Simulation summary

PET-OMAD-S (machine-learned potential) run on In2Ga5P7 in R3m, +3% uniaxial strain along [0001] finished: volume = 22 Å³/atom
DFT-HSE06 run on Fe3N2 in I4/mmm, spins ferromagnetic finished: largest spin moment on one atom = 3.562 μB
DFT-PBEsol run on KInBr3 in R3 finished: mean electron mass = 0.40 m_e
DFT-PBEsol run on TiMn2 in Fd-3m, spins up-up-down-down finished: lattice constant a = 6.636 Å, density = 7.171 g/cm³, mean distance to the nearest neighbour = 2.481 Å
MS-PBEl run on HfSi (hafnium monosilicide) in Fm-3m, cubic finished: density of states within about 0.2 eV of the Fermi level = 0.274 states/eV per atom, mean Fermi velocity = 4.469 10⁵ m/s, energy relative to the Pnma structure = 295.1 meV/atom
PBEsol+D3 run on Rb2SBr4 in I4/mmm, tetragonal, +4.5% shear deformation between [100] and [001] (remark: doubtful) finished: hole mass (harmonic mean over directions) = 4.393 m_e
DFT-r2SCAN run on Mg3Y4Sn in R-3m, rhombohedral, uniaxial strain ∥ [11-20]: -0.8% finished: density of states within about 0.2 eV of the Fermi level = 0.679 states/eV per atom, energy relative to the unstrained cell = 0.341 meV/atom, uniaxial stress, positive in tension = -0.558 GPa
LMBJ run on Cd2SnGeP2Bi2 in C2 finished: calculated band gap = 0.0 eV